Calculated properties

- amorphous InGaZnO_x (In/Ga/Zn molar ratio 1/3/2), Ga atom (bonded to 4 O; 3.95 Å from the defect) at an O vacancy (charge 0; the missing O was bonded to 1 In, 1 Ga and 2 Zn; nearest metals Ga at 1.4 Å, Zn at 1.4 Å, In at 2.5 Å, Zn at 2.7 Å and Zn at 3.4 Å): HSE06 on r2SCAN geometries (remark: such values missed their lab check; a learned potential made the glass) C_Q(⁷¹Ga) 19.8 MHz
- InGaZnO4 with an amorphous structure, Ga atom (bonded to 4 O; 3.46 Å from the defect) at interstitial H (charge -1; as H on metal; nearest metals Zn at 1.7 Å, Zn at 1.7 Å, Ga at 2.8 Å, Zn at 3.4 Å and Ga at 3.5 Å): DFT-r2SCAN (remark: such values missed their lab check; a learned potential made the glass; usually not the lowest form at this charge; includes a lasting rearrangement of the glass) C_Q(⁷¹Ga) -17.2 MHz, quadrupolar asymmetry 0.51
- amorphous Ga2O3, Ga atom (bonded to 4 O; to 5 O without the defect; 2.47 Å from the defect) at interstitial H (charge +1; as a hydroxyl; nearest metals Ga at 2.4 Å, Ga at 2.5 Å, Ga at 2.5 Å, Ga at 2.7 Å and Ga at 2.8 Å): HSE06 on r2SCAN geometries (remark: such values missed their lab check; a learned potential made the glass) C_Q(⁷¹Ga) 12.5 MHz
- amorphous Ga-Zn oxide (Ga:Zn = 2:1), Ga atom (bonded to 4 O; 3.16 Å from the defect) at an O vacancy holding two H (charge +2; as one H on metal and a hydroxyl; the missing O was bonded to 3 Ga; nearest metals Ga at 1.6 Å, Ga at 2.0 Å, Ga at 2.3 Å, Zn at 3.1 Å and Ga at 3.2 Å): DFT-r2SCAN (remark: such values missed their lab check; a learned potential made the glass) C_Q(⁷¹Ga) 18.3 MHz, quadrupolar asymmetry 0.13
- amorphous InGaZnO_x (In/Ga/Zn molar ratio 1/2/1), Ga atom (bonded to 4 O; 3.47 Å from the defect) at interstitial H (charge +1; as a hydroxyl; nearest metals Ga at 2.4 Å, Zn at 2.7 Å, In at 2.7 Å, Ga at 2.8 Å and In at 3.0 Å): LAK on r2SCAN geometries (remark: such values missed their lab check; a learned potential made the glass) C_Q(⁷¹Ga) 11.0 MHz